{"compound": "InScSr", "space_group": "P4/nmm", "method": "r2SCAN", "energy of formation [eV per atom]": -0.45}
{"compound": "Cu2CdGeS2Te2", "space_group": "C2", "method": "SOGGA", "energy of formation [eV per atom]": -0.24}
{"compound": "BeHg2SSe2", "space_group": "P3m1", "method": "HSE06", "energy of formation [eV per atom]": -0.39}
{"compound": "Ti4P5", "space_group": "I4/m", "method": "HSE06", "energy of formation [eV per atom]": -1.02}
{"compound": "Ni4PdCr", "space_group": "F-43m", "method": "HSE06", "remark": "not the ground state", "energy of formation [eV per atom]": 0.02}
{"compound": "MgMn2O8", "space_group": "P-3m1", "method": "rVV10", "energy of formation [eV per atom]": -1.65}
{"compound": "Mg2SrAsP", "space_group": "P3m1", "system": "SL with (m, n) = (1, 1)", "method": "PBEsol", "energy of formation [eV per atom]": -0.96}
{"compound": "Ni2RhTa", "space_group": "P4/mmm", "method": "r2SCAN", "energy of formation [eV per atom]": -0.44}
{"compound": "GaTiHfC", "space_group": "P-3m1", "method": "r2SCAN", "energy of formation [eV per atom]": -0.85}
{"compound": "GaAl5PAs5", "space_group": "P3m1", "method": "vdW-DF2", "remark": "doubtful: it includes the strain energy of another functional's geometry", "energy of formation [eV per atom]": -0.61}
{"compound": "K2N3I", "space_group": "P4/mbm", "method": "SevenNet-l3i5 (machine-learned potential)", "energy of formation [eV per atom]": -0.67}
{"compound": "TiPbF6", "space_group": "Fm-3m", "method": "PET-MAD-S 1.6 (machine-learned potential)", "energy of formation [eV per atom]": -3.29}
{"compound": "AgZnCaSi2", "space_group": "I-4m2", "method": "PBEsol", "energy of formation [eV per atom]": -0.36}
{"compound": "Ag4Li2InGa", "space_group": "P4/mmm", "method": "r²SCAN+SOC", "energy of formation [eV per atom]": -0.21}
{"compound": "BeMgPH", "space_group": "P3m1", "method": "RPA@r²SCAN", "energy of formation [eV per atom]": -0.42}
{"compound": "RhAg", "space_group": "Pm-3m", "method": "MS-PBEl", "energy of formation [eV per atom]": 0.49}
{"compound": "ZrNbAl4", "space_group": "F-43m", "method": "HSE06", "energy of formation [eV per atom]": -0.48}
{"compound": "Zn4CuPdLa2", "space_group": "Amm2", "method": "PET-MAD-S 1.6 (machine-learned potential)", "energy of formation [eV per atom]": -0.48}
{"compound": "Zn2CuMgO4", "space_group": "Pmm2", "method": "LDA", "remark": "doubtful: it includes the strain energy of another functional's geometry", "energy of formation [eV per atom]": -1.54}
{"compound": "Ti2TaN3", "space_group": "R32", "method": "PBEsol", "energy of formation [eV per atom]": -1.49}
{"compound": "Cu3CrSe4", "space_group": "P-43m", "method": "optB88-vdW", "remark": "doubtful: it includes the strain energy of another functional's geometry", "energy of formation [eV per atom]": -0.29}
{"compound": "SnPb4S3Se2", "space_group": "Imm2", "method": "HSE06", "energy of formation [eV per atom]": -0.53}
{"compound": "V3Ti3C2N4", "space_group": "P3m1", "method": "r²SCAN+SOC", "energy of formation [eV per atom]": -1.33}
{"compound": "Zn4CdO5", "space_group": "I-4m2", "method": "HSE06", "energy of formation [eV per atom]": -1.41}